Crystal  Space group  Case  Method  Remark  Result
GaN  -  P-vacancy pair (P_{N}–V_{Ga})  HSE06 hybrid DFT  P_N–v_Ga can rearrange into a lower defect  net spin moment (charge -1) 0 μB; net spin moment (charge -2) 1 μB; net spin moment (charge -3) 0 μB
Cs2UO4  I4/mmm  V_{Cs} migration, ion charge: 1, path: the easiest  HSE06 on a learned potential's paths  -  migration barrier 0.92 eV